Within SCAN+rVV10, a (112̄0) slab of hexagonal AuGa (space group #194) (9.6-Å-thick slab) is found to have a work function Φ of 4.59 eV.

Within WC, a (001) slab of tetragonal WRu₂ (space group #141) (11.7-Å-thick slab) is found to have a work function Φ of 4.64 eV.